First-principles data

- monoclinic HfO2 (space group P21/c), Al on Hf's site next to Zr on Hf's site, charge 0, spin 1/2, about C1 symmetry, nucleus: O with 1 Al at 1.85 Å and 2 Hf at 2.04 to 2.13 Å, 2.65 Å from the atom with the most spin: DFT-HSE06 (remark: a lower, rearranged state exists) principal ¹⁷O hyperfine value (smallest in size) -0.90 MHz, principal ¹⁷O hyperfine value (middle in size) -0.97 MHz, principal ¹⁷O hyperfine value (largest in size) -19.3 MHz, core-polarization part of the isotropic ¹⁷O hyperfine coupling 4.88 MHz